Simulation summary

## In3Ga2P2Sb3 (C2), Ni substituting for Ga, 1 in 6
r2SCAN+rVV10 results
calculated widest band gap in the vicinity of the Fermi level: 0.260 eV
calculated energy gap between occupied and unoccupied states: 0.000 eV

## Ga3Al4P6As (R3m, No. 160), neutral copper in an interstitial position, 56-atom supercell
PBEsol results
calculated widest band gap in the vicinity of the Fermi level: 0.642 eV
calculated energy gap between occupied and unoccupied states: 0.000 eV

## InGa4AlP6 (C2, No. 5), cadmium replacing indium, substituted fraction x = 1/4
r2SCAN results
calculated widest band gap in the vicinity of the Fermi level: 1.810 eV
calculated energy gap between occupied and unoccupied states: 0.000 eV

## ordered PbS0.75Te0.25 (Cm, No. 8), antimony replacing lead (site 2 of 3), 5% Sb-doped
OFR2 results
calculated widest band gap in the vicinity of the Fermi level: 0.416 eV
calculated energy gap between occupied and unoccupied states: 0.000 eV